{"formula": "CrCo2PdN", "sg": "P4/mmm", "xc": "M06-SX", "net magnetic moment μ [Bohr magnetons per atom]": 1.4}
{"formula": "ScTaO4 (scandium tantalate)", "sg": "Cmmm", "case": "uniaxial strain ε = -2% along [010]", "xc": "B3LYP", "computed bandgap [eV]": 4.1}